Simulation summary

## RbMnCoAs$_2$ [I-4m2]
DFT (r2SCAN) results
average volume per atom: 22.7 A^3/atom

## La$_{47}$NbAl$_{16}$ [I4/mmm]
DFT-PBEsol results
average volume per atom: 28.8 A^3/atom

## G-phase Sc$_6$Co$_{16}$Si$_7$
DFT (r2SCAN) results
average volume per atom: 12.7 A^3/atom

## Be2SiC2 [P-4m2]
DFT (r2SCAN) results
average volume per atom: 8.1 A^3/atom

## Ge2TeSe [R3m]
r²SCAN+rVV10 results
average volume per atom: 25.0 A^3/atom

## Ni3In2Rh3O12 [R3]
DFT (r2SCAN) results
average volume per atom: 10.6 A^3/atom

## NbV$_2$O$_6$ [P2$_1$]
DFT (r2SCAN) results
average volume per atom: 10.6 A^3/atom

## Hf2Pd5Au [P4/mmm]
DFT (r2SCAN) results
average volume per atom: 16.2 A^3/atom